Calculated properties

[DFT-r2SCAN] Sc5Ti4N7 in C2/m, dilute O solute: ΔH_sol(O on N site) = -6.73 eV, E_sol(O_N) at the solubility limit = 0.27 eV, volume change per O atom substituting for N = -1.6 Å^3